Calculated properties

Within DFT (r2SCAN), C2LiMgNaO6 (R3, no. 146) (remark: doubtful: it includes the strain energy of another functional's geometry) is found to have a ΔE_mix vs. R-3 Na2MgC2O6 and R-3 Li2MgC2O6 of 9.356 meV per atom.